hexagonal SrNiO3 (P63/mmc), +3% uniaxial strain along [1-100]
functional: r²SCAN
atomic volume: 12.1 A^3/atom

Co6Rh (C2/m)
functional: r²SCAN
density ρ: 9.467 g/cm3
mean nearest-neighbor separation: 2.480 Å
lattice parameter along the a axis: 8.369 Å
lattice parameter b: 2.561 Å
unit cell dimension c: 7.502 Å
angle between the a and c axes of the conventional cell: 95.07 deg

CdZn4Se3Te2 (Cm)
functional: GGA-PBEsol
CBM effective mass: 0.07 m0

Ni2SiO4 spinel
functional: r²SCAN
CBM effective mass: 1.27 m0

NpPt2 (Fd-3m)
functional: PET-OMat-S (machine-learned potential)
remark: without LO-TO splitting
highest-frequency Γ mode without LO–TO splitting: 218 cm-1

Ni5CuAl4 (P4/mmm)
functional: MACE-MPA-0 (machine-learned potential)
formation enthalpy: -0.54 eV per atom

CBr4N2S3 (Pna21)
functional: PET-OMAD-S+D3(BJ) (machine-learned potential)
remark: without LO-TO splitting
highest-frequency Γ mode without LO–TO splitting: 1330 cm-1

Y3RuZn3Ge2 (P-62m)
functional: GGA-PBEsol
bulk modulus K: 94 GPa

MoCu2Al (P4/mmm)
functional: r²SCAN
lowest zone-centre optic mode frequency (negative when imaginary): 150.5 cm-1

Li2PtH6 (Fm-3m), -1% uniaxial strain along [110]
functional: DFT-LDA
calculated minimum vertical band gap: 4.209 eV

ordered Pt3Te0.5Se3.5 (Cm)
functional: HSE
remark: doubtful: it includes the strain energy of another functional's geometry
formation enthalpy: -0.42 eV per atom

GaSnBi (I4mm), -1% biaxial strain in the (100) plane
functional: r²SCAN
atomic volume: 25.6 A^3/atom

Ba2AgTl4Al3 (P-4m2)
functional: HSEsol
atomic volume: 26.5 A^3/atom

Au5CoNi2 (I4/mmm)
functional: PET-OMat-S (machine-learned potential)
bulk modulus K: 146 GPa

Pt2Cu (Fd-3m)
functional: r²SCAN
atomic volume: 16.2 A^3/atom

Cu2Te (P21/c)
functional: HSE06+D3(BJ)
remark: doubtful: it includes the strain energy of another functional's geometry
energy difference ΔE with respect to the C2/m phase: -32.53 meV/atom

NaLiSc2S4 (P3m1)
functional: MN15-L
hole effective mass (harmonic mean over directions): 0.592 m0

ordered YTe0.5S0.5 (P63/mmc)
functional: DFT-LDA
lowest zone-centre optic mode frequency (negative when imaginary): 81.41 cm-1

CoFePdNi (P2/m)
functional: r²SCAN
remark: doubtful: the cell isn't fully relaxed
atomic volume: 12.3 A^3/atom

Cd2Hg3ZnS6 (P3m1)
functional: GGA-PBEsol
Hill shear modulus: 17.53 GPa
Hill-averaged Young's modulus: 48.07 GPa
elastic stiffness coefficient c11: 83.78 GPa
elastic stiffness coefficient c12: 51.49 GPa
elastic stiffness coefficient c13: 46.00 GPa
elastic stiffness coefficient c33: 106.1 GPa

HfZr2O (C2), at 9 GPa
functional: optB88-vdW
density of states within about 0.2 eV of the Fermi energy: 0.623 states/eV per atom

Ge5Si4C (Imm2), +1% biaxial strain in the (001) plane
functional: r²SCAN
atomic volume: 19.3 A^3/atom

La2O3 (Pnma), -0.5% biaxial strain in the (100) plane
functional: HSE
calculated energy band gap: 3.82 eV
experiment: unstrained La2O3 (P-3m1): band gap 5.4 eV

Y3CoC4 (C2/m), on the lattice of Ca3CoC4
functional: GGA-PBEsol
calculated energy band gap: 0.00 eV